Calculated properties

r2SCAN molecular dynamics predicts that one impact of a neutral 25 eV Ar atom on Si(100)-(2×1), with one H on each dimer atom, after adding 5.1 HF per nm² (normally incident, aim offset 0.1 Å from the highest Si atom, line passing H (1.0 Å above the top) at 1.17 Å and H (0.5 Å above the top) at 1.29 Å, slab 0 K, at peak projectile force) (remark: one trajectory, not a mean) has a F_projectile of 34.2 eV/Å, a distance from the impinging particle to its closest silicon neighbor of 1.55 angstrom, a depth z of the projectile (z = 0 at the topmost host atom, z > 0 below) of -1.30 angstrom and a kinetic energy of the projectile of 7.34 eV.